Calculated properties

* Ta2WMo3 in P4/mmm: LDA+SOC theoretical E_g 0.00 eV
* L12 Pt3Al, uniaxially strained by -2.25% along [111]: HSE06 theoretical E_g 0.00 eV
* ordered Mo0.5W0.5S3 in P4cc: HSE06+D3 theoretical E_g 1.83 eV
* CaBiS3 in C2/m: HISS+SOC theoretical direct band gap 1.785 eV, orientationally averaged effective hole mass (harmonic average) 0.290 m_0
* ZrAl2Ga in P4/mmm: HSE12s electronic density of states near the Fermi level (within about 0.2 eV) 0.420 states/eV per atom, average v_F 7.579 10⁵ m/s
* ordered Mg0.8Zn0.2Se in R3m, uniaxially strained by -1.5% along [1-100]: LDA theoretical direct band gap 1.702 eV
* Cd2HgSeTe2 in P3m1: Stillinger-Weber (force field) bulk modulus 46 GPa
* Ni3PtSi8 in Pm-3m: OFR2 electronic density of states near the Fermi level (within about 0.4 eV) 0.270 states/eV per atom, energy of mixing ΔE_mix (reference states: NiSi2 and PtSi2, both in space group Fm-3m) 19.70 meV per atom